Compound & Symmetry & System & Method & Remark & Result \\
\hline
AlN (aluminum nitride) & - & nearest-neighbor Vac$_{\mathrm{Al}}$–Sc$_{\mathrm{Al}}$ pair, charge 0, spin 3/2, about Cs symmetry, nucleus: Al with 4 N at 1.87 to 1.89 Å, 1.87 Å from the atom with the most spin, mean of 2 alike, the higher in isotropic coupling's size of 2 such & HSE06 hybrid DFT & - & local spin population from Voronoi analysis -0.001 electrons; PAW-sphere s spin population of the atom -0.003 electrons; integrated p spin density inside the atomic PAW sphere -0.005 electrons; d-orbital spin population in the atom's PAW sphere 0.004 electrons \\
monoclinic HfO2 & P21/c & S on O's site next to Sr on Hf's site, charge +1, spin 1/2, on the O site with 3 Hf at a mean 2.08 Å, about C1 symmetry, nucleus: Hf with 6 O at 2.02 to 2.21 Å and 1 S at 2.49 Å, 2.49 Å from the atom with the most spin & HSE06 hybrid DFT & this charge is never the stable one & local spin population from Voronoi analysis 0.001 electrons; d-orbital spin population in the atom's PAW sphere -0.002 electrons \\
Si & - & nearest-neighbor S$_{\mathrm{Si}}$–Au$_{\mathrm{Si}}$ pair, charge +1, spin 1, about C3v symmetry, nucleus: Si with 4 Si at 2.33 to 2.36 Å, 3.81 Å from the atom with the most spin, mean of 3 alike & DD-PBE0 on HSE06 geometries & the ground state is unsure & local spin population from Voronoi analysis 0.008 electrons \\
tetragonal GeO$_2$ & - & nearest-neighbor Si$_{\mathrm{Ge}}$–Al$_{\mathrm{Ge}}$ pair, charge 0, spin 1/2, about Cs symmetry, nucleus: Si with 6 O at 1.75 to 1.94 Å, part of the defect, 1.94 Å from the atom with the most spin & HSE06 hybrid DFT & - & local spin population from Voronoi analysis -0.011 electrons; PAW-sphere s spin population of the atom -0.002 electrons; integrated p spin density inside the atomic PAW sphere -0.005 electrons; d-orbital spin population in the atom's PAW sphere -0.003 electrons \\